Computed values

Task: estimate the r2SCAN with a full core hole result for an O atom (neighbours Zn at 2.04 Å (which has 5 O), In at 2.08 Å (5 O), In at 2.09 Å (6 O)) in amorphous In-Ga-Zn-O (In:Ga:Zn = 10:1:1) (defect-free, quenched sample 3, rearranged to a lower-energy structure, broadened by 1 eV, energy axis aligned to the experimental ZnO peak) (remark: such values missed their lab check; a learned potential made the glass).
Answer: O K-edge onset energy (σ = 0.25 Mb) 530.92 eV, center of mass of the O K-edge XAS spectrum between 528 and 548 eV 538.24 eV, O K-edge NEXAFS peak position (1st of 3) 532.4 eV, E_peak (O K-edge XAS, 2nd of 3 peaks) 536.2 eV and hν at O K-edge XAS peak 3 of 3 538.2 eV

Task: estimate the r2SCAN-D4//ωB97X-D3(BJ) result for gaseous TiCl2I (name: dichloroiodotitanium) (remark: not checked against measurements; probably a little low, as the bonds to iodine come out too short).
Answer: vertical EA 1.69 eV and vertical detachment energy (VDE) of the anion 2.38 eV

Task: estimate the r2SCAN + Landauer transport result for the fcc Cu(111) / melt-quenched TaN (≈ 15 Å) / fcc Cu(111) trilayer (mean of 3 small samples, listed from the bottom up, close-packed rows parallel, the two leads aligned) (remark: this method missed its lab check on sharp joins of pure metals; a learned potential made the glass).
Answer: specific resistance 5.75 fΩ m²

Q: What does HSE06 give for the Na_{i} defect in cubic diamond (carbon) (chemical potentials referenced to the elemental phases) (remark: a lower state may be missing; not checked against measurements)?
A: The energy of defect formation with the Fermi level at the gap centre is 17.54 eV, the thermodynamically stable charge state at EF = E_VBM + Eg/2 is 1 e, the charge-state +1 formation energy (EF at the VB maximum) is 14.89 eV and the charge-state 0 formation energy (EF at the VB maximum) is 18.79 eV.

Q: What does PBEsol give for layered hexagonal Al0.75Sc0.25N doped with 8.33 cat% B, held flat (epitaxially strained to the (0001) plane of the wurtzite phase at -3% biaxial strain, single Al32Sc12B4N48 SQS) (remark: the same calculation in HSE06 missed its lab check)?
A: The theoretical band gap (counting any defect levels) is 2.11 eV.

Task: estimate the PBEsol ΔSCF on r2SCAN+rVV10 geometries result for a C atom (in C4H12N2Si; bonded to 3 H and N; one of 4 alike) of reacted SiH2(NMe2)2 (split into C4H12N2Si (on Rh) and 2 × H (on Rh)) on pristine Rh(111) (surface concentration Γ = 1.01 nm⁻²) (remark: not checked against measurements; other products may be lower; the hole is probably overscreened in this small cell; a charge-transfer final state, so the main line may lie higher).
Answer: core-level C 1s binding-energy shift (relative to C bonded to 3 H and N in gaseous SiH2(NMe2)2, after adding the adsorbate-free surface's work function) 0.11 eV

Q: What does transition-state theory on ωB97M-V//r2SCAN+rVV10 give for the reaction [C2H3O2]* + RuCp2 → C5H5* + [C2H3O2]Ru(C5H5) (RuCp2 = bis(cyclopentadienyl)ruthenium) at a full inhibitor layer of acetic acid (bound by AcOH + OH* → C2H3O2* + H2O; 3.4 per nm²) on a-SiO2 with an OH site density of 4.1 sites/nm² (cell footprint 1.45 nm², gas pressure set to 10 Pa) (remark: not checked against measurements; from a constrained structure, not a true saddle; one patch of a glass that a learned potential made; the slab has a lower form; with estimated vibrations)?
A: The log10 of the rate constant from the adsorbed state in s⁻¹ at 250 °C is -27.4.

Task: estimate the r2SCAN+rVV10 result for HNMe2 adsorbed on fluorinated monoclinic HfO2(001), with 7.6 bridging F per nm² (adsorbed without dissociation, 0.95/nm²) (remark: one of several forms of this termination; the surface is metastable, as it has a lower form).
Answer: adsorption-induced deformation energy of the surface 0.32 eV, deformation energy of the adsorbate 0.04 eV, interaction energy between the deformed adsorbate and the deformed surface -2.16 eV and Ec^nl contribution to E_ads -0.33 eV

Task: estimate the RPBE on rescaled PBEsol geometries result for a kink in the step along [011] on the (100) surface of Ag (Fm-3m) (unreconstructed, from the vicinal (29 -5 3) surface with kinks 11.5 Å apart and terraces 10.4 Å wide) (remark: the same calculation in r2SCAN+rVV10 missed its lab check; not converged with the slab's thickness or the k-mesh).
Answer: formation energy per kink 91 meV, mean thermal kink spacing x0 (independent-kink estimate, 25 °C) 5.2 nm, mean thermal kink spacing x0 (independent-kink estimate, 200 °C) 1.6 nm and mean thermal kink spacing x0 (independent-kink estimate, 400 °C) 0.97 nm

Q: What does LAK ΔSCF on r2SCAN geometries give for an O atom (of a hydroxyl; neighbours In at 2.16 Å (which has 5 O), In at 2.43 Å (6 O), In at 2.44 Å (6 O); H at 0.978 Å; 0.98 Å from the defect) at interstitial H (charge -1; as a hydroxyl; nearest metals In at 2.7 Å, In at 2.7 Å, In at 2.8 Å, In at 3.0 Å and In at 3.1 Å) in non-crystalline In2O3 (remark: a learned potential made the glass; it may ionize in a larger cell; metals trap two of the electrons, and in HSE06 such forms are almost never as stable as charge +1; without the cell's charged background, about 0.2 eV higher per unit of positive charge)?
A: The O 1s core-level binding energy shift relative to the O average in the defect-free film is 1.15 eV.

Q: What does r2SCAN give for an O atom (bonded to 3 In and 1 Zn; 3.71 Å from the defect) at interstitial H (charge +1; as a hydroxyl; nearest metals In at 2.6 Å, Zn at 2.6 Å, In at 2.7 Å, In at 3.1 Å and In at 3.2 Å) in amorphous indium-zinc oxide (2:1 In:Zn) (remark: not checked against measurements; a learned potential made the glass; includes a lasting rearrangement of the glass; without the cell's charged background, about 0.2 eV higher per unit of positive charge; with the core hole its sign may differ)?
A: The initial-state contribution to the O 1s binding energy shift from the average over O atoms in the defect-free film is -0.05 eV and the initial-state chemical shift of the O 1s XPS binding energy from the same atom's defect-free value is 0.17 eV.

Q: What does HSE06 ΔSCF on r2SCAN geometries give for the Ru_{i} defect in alpha-alumina (R-3c, #167) (charge +2, atom: Ru with 6 O at 2.05 Å and 2 Al at 2.27 Å, part of the defect) (remark: such values missed their lab check, which had only other elements)?
A: The Ru 3d BE shift referenced to the ruthenium-on-aluminum defect with charge -1 is 2.61 eV.